monolayer Cd/Au(111) surface with adsorbed oxygen by PET-MAD (a learned potential) -> O adsorption energy at 1/4 ML -2.16 eV, O adsorption energy from 1/4 to 1/2 ML -1.96 eV, O adsorption energy from 1/2 to 1 ML 0.492 eV, upright O vibration at 1/4 ML 354 cm⁻¹
O/Nb(110) system at an applied strain of +1.7% by BEEF-vdW (Quantum ESPRESSO) -> O adsorption energy at 1/4 ML -4.90 eV, change in work function at 1/4 ML -0.08 eV, upright O vibration at 1/4 ML 459 cm⁻¹
O/Re(1 ML)/Os/Pt(111) (ε = +2%) by the mean of r²SCAN and BEEF-vdW -> O adsorption energy at 1/4 ML -3.72 eV, O adsorption energy from 1/4 to 1/2 ML -3.60 eV, O adsorption energy from 1/2 to 1 ML -3.28 eV, change in work function at 1/4 ML -0.10 eV, energy of swapping the top two layers under oxygen 0.18 eV/atom
O/Pb(111) system at an applied strain of +6% by BEEF-vdW (Quantum ESPRESSO) -> O adsorption energy at 1/4 ML -1.57 eV, change in work function at 1/4 ML -0.073 eV, upright O vibration at 1/4 ML 91.2 cm⁻¹
monolayer Al/Zr(0001) surface with adsorbed oxygen by PET-MAD (a learned potential) -> O adsorption energy at 1/4 ML -5.60 eV, O adsorption energy from 1/4 to 1/2 ML -5.75 eV, O adsorption energy from 1/2 to 1 ML -6.00 eV, upright O vibration at 1/4 ML 246 cm⁻¹
O/Al(111) system at an applied strain of -4% by BEEF-vdW (VASP, free layers: 2, k points: 12, layers: 4) -> O adsorption energy at 1/4 ML -4.25 eV, O adsorption energy from 1/4 to 1/2 ML -4.24 eV, O adsorption energy from 1/2 to 1 ML -4.48 eV, change in work function at 1/4 ML 0.20 eV, upright O vibration at 1/4 ML 416 cm⁻¹
O/Ni(111) system at an applied strain of -3% by PET-MAD (a learned potential, free layers: 6, layers: 8) -> O adsorption energy at 1/4 ML -3.42 eV, O adsorption energy from 1/4 to 1/2 ML -2.26 eV, O adsorption energy from 1/2 to 1 ML -0.284 eV, upright O vibration at 1/4 ML 571 cm⁻¹
oxygen on a +1% strained cobalt (0001) surface with a layer of nickel just beneath the top atomic layer by PET-MAD (a learned potential) -> O adsorption energy at 1/4 ML -4.30 eV, O adsorption energy from 1/4 to 1/2 ML -3.57 eV, O adsorption energy from 1/2 to 1 ML -2.39 eV, upright O vibration at 1/4 ML 544 cm⁻¹
O/Ru(0001) system at an applied strain of +9% by r²SCAN (VASP, four layers) -> O adsorption energy at 1/4 ML -3.37 eV, O adsorption energy from 1/4 to 1/2 ML -2.64 eV, O adsorption energy from 1/2 to 1 ML -2.24 eV, upright O vibration at 1/4 ML 398 cm⁻¹
chemisorbed O on 1 ML of Rh on Os-covered Ru(0001) by the mean of r²SCAN and BEEF-vdW -> O adsorption energy at 1/4 ML -1.83 eV, O adsorption energy from 1/4 to 1/2 ML -1.17 eV, O adsorption energy from 1/2 to 1 ML -0.366 eV, change in work function at 1/4 ML 0.87 eV, upright O vibration at 1/4 ML 477 cm⁻¹, energy of swapping the top two layers under oxygen 0.082 eV/atom
oxygen on a monolayer of Mg on Mo(110) at +9% strain by PET-MAD (a learned potential) -> O adsorption energy at 1/4 ML -5.31 eV, O adsorption energy from 1/4 to 1/2 ML -6.07 eV, O adsorption energy from 1/2 to 1 ML -5.21 eV, upright O vibration at 1/4 ML 232 cm⁻¹
oxygen on Pd(111) at +1.5% strain by BEEF-vdW (Quantum ESPRESSO) -> O adsorption energy at 1/4 ML -1.18 eV, O adsorption energy from 1/4 to 1/2 ML -0.689 eV, change in work function at 1/4 ML 0.63 eV, upright O vibration at 1/4 ML 401 cm⁻¹
oxygen on a monolayer of Cu on Ru(0001) by BEEF-vdW (VASP) -> O adsorption energy at 1/4 ML -1.66 eV, O adsorption energy from 1/4 to 1/2 ML -0.567 eV, change in work function at 1/4 ML 1.08 eV, upright O vibration at 1/4 ML 409 cm⁻¹
oxygen on Rh(111) at +1.5% strain by r²SCAN (our DFT code) -> O adsorption energy at 1/4 ML -1.98 eV, O adsorption energy from 1/4 to 1/2 ML -1.60 eV, O adsorption energy from 1/2 to 1 ML -0.867 eV, upright O vibration at 1/4 ML 456 cm⁻¹
O-covered Hf(0001) by PET-MAD (a learned potential, free layers: 4, layers: 8) -> O adsorption energy at 1/4 ML -7.40 eV, O adsorption energy from 1/4 to 1/2 ML -7.00 eV, O adsorption energy from 1/2 to 1 ML -6.52 eV, upright O vibration at 1/4 ML 468 cm⁻¹
O-covered Ir(111) by HSE06 (our DFT code) -> O adsorption energy at 1/4 ML -1.25 eV, O adsorption energy from 1/4 to 1/2 ML -1.21 eV, O adsorption energy from 1/2 to 1 ML -0.366 eV, change in work function at 1/4 ML 0.68 eV
monolayer Re/Ru(0001) surface with adsorbed oxygen by r²SCAN (VASP, four layers) -> O adsorption energy at 1/4 ML -3.48 eV, O adsorption energy from 1/4 to 1/2 ML -3.37 eV, O adsorption energy from 1/2 to 1 ML -3.06 eV, change in work function at 1/4 ML -0.061 eV, upright O vibration at 1/4 ML 561 cm⁻¹
chemisorbed O on 1 ML of Co on Ni-covered Cu(111) by PET-MAD (a learned potential) -> O adsorption energy at 1/4 ML -4.42 eV, O adsorption energy from 1/4 to 1/2 ML -3.80 eV, O adsorption energy from 1/2 to 1 ML -2.90 eV, upright O vibration at 1/4 ML 505 cm⁻¹
O/Pt(111) system at an applied strain of +2% by BEEF-vdW (Quantum ESPRESSO, free layers: 2, layers: 5) -> O adsorption energy at 1/4 ML -1.23 eV, O adsorption energy from 1/4 to 1/2 ML -0.767 eV, change in work function at 1/4 ML 0.26 eV, upright O vibration at 1/4 ML 402 cm⁻¹
O/Pt(1 ML)/Ag/Au(111) (ε = -2%) by PET-MAD (a learned potential) -> O adsorption energy at 1/4 ML -2.44 eV, O adsorption energy from 1/4 to 1/2 ML -1.49 eV, O adsorption energy from 1/2 to 1 ML -0.114 eV, upright O vibration at 1/4 ML 396 cm⁻¹
oxygen on a monolayer of Rh on Os on Pt(111) at +3% strain by PET-MAD (a learned potential) -> O adsorption energy at 1/4 ML -2.95 eV, O adsorption energy from 1/4 to 1/2 ML -2.46 eV, O adsorption energy from 1/2 to 1 ML -1.71 eV, upright O vibration at 1/4 ML 428 cm⁻¹
monolayer Fe/Rh(111) surface with adsorbed oxygen by PET-MAD (a learned potential) -> O adsorption energy at 1/4 ML -4.93 eV, O adsorption energy from 1/4 to 1/2 ML -4.57 eV, O adsorption energy from 1/2 to 1 ML -4.03 eV, upright O vibration at 1/4 ML 467 cm⁻¹
O/Cu(111) system at an applied strain of +3% by HSE06 (our DFT code) -> O adsorption energy at 1/4 ML -1.21 eV, O adsorption energy from 1/4 to 1/2 ML -0.0545 eV, O adsorption energy from 1/2 to 1 ML 1.50 eV, change in work function at 1/4 ML 1.22 eV
oxygen on a monolayer of Mo on Tc(0001) by r²SCAN (VASP) -> O adsorption energy at 1/4 ML -4.26 eV, upright O vibration at 1/4 ML 515 cm⁻¹
oxygen on Re(0001) at +1.5% strain by the mean of r²SCAN and BEEF-vdW -> O adsorption energy at 1/4 ML -3.66 eV, O adsorption energy from 1/4 to 1/2 ML -3.52 eV, O adsorption energy from 1/2 to 1 ML -3.06 eV, change in work function at 1/4 ML 0.095 eV, upright O vibration at 1/4 ML 525 cm⁻¹, energy of swapping the top two layers under oxygen 0.00 eV/atom
+4% strained Ir/Ir/Cu(111) slab with adsorbed O atoms by PET-MAD (a learned potential) -> O adsorption energy at 1/4 ML -2.72 eV, O adsorption energy from 1/4 to 1/2 ML -2.33 eV, O adsorption energy from 1/2 to 1 ML -0.79 eV, upright O vibration at 1/4 ML 551 cm⁻¹
chemisorbed O on 1 ML of Ir on Pt-covered Pd(111) by PET-MAD (a learned potential) -> O adsorption energy at 1/4 ML -3.40 eV, O adsorption energy from 1/4 to 1/2 ML -2.81 eV, O adsorption energy from 1/2 to 1 ML -1.44 eV, upright O vibration at 1/4 ML 506 cm⁻¹
oxygen on a monolayer of Al on Ti(0001) at -1.4% strain by r²SCAN (VASP) -> O adsorption energy at 1/4 ML -4.75 eV, O adsorption energy from 1/4 to 1/2 ML -4.98 eV, O adsorption energy from 1/2 to 1 ML -5.70 eV, change in work function at 1/4 ML -0.18 eV, upright O vibration at 1/4 ML 326 cm⁻¹
oxygen on a +3% strained rhenium (0001) surface with a layer of rhodium just beneath the top atomic layer by the mean of r²SCAN and BEEF-vdW -> O adsorption energy at 1/4 ML -3.79 eV, O adsorption energy from 1/4 to 1/2 ML -3.53 eV, O adsorption energy from 1/2 to 1 ML -3.20 eV, change in work function at 1/4 ML -0.07 eV, upright O vibration at 1/4 ML 485 cm⁻¹, energy of swapping the top two layers under oxygen 0.21 eV/atom
O/Co(0001) system at an applied strain of +3% by r²SCAN (our DFT code) -> O adsorption energy at 1/4 ML -2.94 eV, O adsorption energy from 1/4 to 1/2 ML -2.28 eV, O adsorption energy from 1/2 to 1 ML -1.45 eV, upright O vibration at 1/4 ML 460 cm⁻¹
oxygen on a -2% strained osmium (0001) surface with a layer of ruthenium just beneath the top atomic layer by PET-MAD (a learned potential) -> O adsorption energy at 1/4 ML -3.30 eV, O adsorption energy from 1/4 to 1/2 ML -3.01 eV, O adsorption energy from 1/2 to 1 ML -2.41 eV, upright O vibration at 1/4 ML 539 cm⁻¹
oxygen on Ag(111) at +1% strain by r²SCAN (VASP, free layers: 2, k points: 12, layers: 6) -> O adsorption energy at 1/4 ML -0.586 eV, change in work function at 1/4 ML 1.2 eV